Compound, Symmetry, System, Theory, Remark, Result
amorphous indium gallium zinc oxide with an atomic ratio of In:Ga:Zn = 5:1:6, -, "O atom (bonded to 2 In, 1 Ga and 1 Zn at 1.92 to 2.25 Å), defect-free, quenched sample 2", r2SCAN with semicore states, "such values missed their lab check; a learned potential made the glass; the sign means little, as η is near 1", ¹⁷O C_Q 2.86 MHz
bulk SiGe (F-43m) in which Sb substitutes for 6.25% of the Si (N_Sb = 1.5×10²¹ cm⁻³), -, "ordered alloy, periodic array of neutral dopants, at the undoped r2SCAN lattice, no spin-orbit coupling", r²SCAN, not checked against measurements, number of delocalised electrons contributed per dopant 1
boron–vanadium neutral-atom pair in isolation, -, "lowest electronic state found, relative to the separate atoms", scalar-relativistic PBE0, not checked against measurements, V(r = 1.4 Å) 0.571 eV; V(r = 1.5 Å) -0.456 eV; V(r = 1.6 Å) -0.994 eV
amorphous-phase InGaZnO4, -, "Ga atom (bonded to 4 O; 3.28 Å from the defect) at an O vacancy holding one H (charge -1; as H on metal; the missing O was bonded to 1 In, 1 Ga and 2 Zn; nearest metals Zn at 1.9 Å, Zn at 2.1 Å, In at 2.7 Å, Ga at 2.7 Å and Zn at 3.1 Å)", LAK on r2SCAN geometries, "such values missed their lab check; a learned potential made the glass; metals trap two of the electrons, and in HSE06 such forms are almost never as stable as charge +1", ⁷¹Ga quadrupolar coupling constant C_Q 16.4 MHz
[Ge(H2O)4]2+ = [Ge(OH)(H2O)3]+ + H+ (aqueous), -, -, ωB97M-V/SMD//B3LYP-D4 with no outer waters and a literature proton hydration energy, this method missed its lab check; the method's mean absolute error on like measurements is 4.1 log units, −log₁₀ Ka (T = 25 °C) -9.5; ΔG° of reaction at 25 °C -54.1 kJ mol⁻¹
amorphous Al2O3 with 7.2 F/nm², -, "reaction Al* + 3 F* + 2 SiH4(g) → Al vacancy + AlH2F(g) + 2 SiH3F(g) at a top Al atom (originally bonded to 2 O and 2 F), 1.11 nm² cell", RPBE//r2SCAN+rVV10, "r2SCAN+rVV10 missed its lab check on which materials etch; one patch of a glass that a learned potential made; the surface is metastable, as it has a lower form", overall reaction energy per removed atom 2.89 eV
helium–mercury neutral-atom pair in isolation, -, "lowest electronic state found, spin-unrestricted", scalar-relativistic r2SCAN, -, spin-squared expectation value ⟨S²⟩ at 0.1 Å 2.00; spin-squared expectation value ⟨S²⟩ at 0.125 Å 2.00; spin-squared expectation value ⟨S²⟩ at 0.15 Å 2.00; spin-squared expectation value ⟨S²⟩ at 0.2 Å 2.00; spin-squared expectation value ⟨S²⟩ at 0.25 Å 2.00; spin-squared expectation value ⟨S²⟩ at 0.3 Å 2.00
Al3Sc, #221, "vacancy-mediated nickel diffusion, on Al's site, paired with a vacancy of Al", optB86b-vdW on r2SCAN geometries, the same calculation in r2SCAN missed its lab check, Ea for diffusion at constant cv 1.29 eV
reactant complex (RC) for HfCl4 + Si(NH2)3 → HfCl3 + SiCl(NH2)3 in the gas phase, -, "doublet; second reactant: a molecular model of a K centre, which is a threefold Si with an unpaired electron; surface modeled: silicon nitride", ωB97X-D3(BJ), -, net unpaired spin population on the atoms from the first reactant 0.02
GeSi3, #115, "lanthanum dopant on a silicon site, an ordered alloy, on the 2g site with 2 Si + 2 Ge neighbours at a mean 2.38 Å", DD-RSH-CAM, less sure for a partly filled d or f shell; a charge may not be stable; this method missed its lab check, (+1/0) thermodynamic transition level above the valence band edge 0.33 eV; donor ionization energy (+1/0) 0.57 eV; acceptor ionization energy (0/-1) 0.48 eV; (0/-1) thermodynamic transition level below the conduction band edge 0.41 eV
TS of the silylation SiCl4(g) + SiH2Cl2(g) → SiHCl2SiCl3(g) + HCl(g), -, singlet path, ωB97X-D3(BJ), -, breaking Si–Cl bond length 2.49 angstrom; MBO(Si–Cl) for the breaking bond 0.58; breaking H–Si bond length 1.79 angstrom; MBO(H–Si) for the breaking bond 0.29; incipient Si–Si bond length 2.61 angstrom; Si-Si Mayer bond order (forming bond) 0.51
"W-doped SnO2 (P42/mnm, 6.25% of Sn sites substituted, 1.7×10²¹ cm⁻³)", -, "periodic array of neutral dopants, at the undoped r2SCAN lattice, no spin-orbit coupling", TASK on r2SCAN geometries, "not checked against measurements; dopant states pin the Fermi level, so the carrier count is an estimate", "EF − EC (rigid-band approximation, undoped host at the same electron concentration) 0.685 eV; g(EF) of the undoped host in the rigid-band model at equal electron concentration 1e+21 per eV per cm³"